Cr on Ge's site in zinc-blende GeSi (space group F-43m) (ordered model, charge -1, 3 unpaired electrons) was studied in DFT-r2SCAN (remark: rough, as its electronic state depends on the k-points), where its displacement of Cr from the lattice site equals 0.12 Å.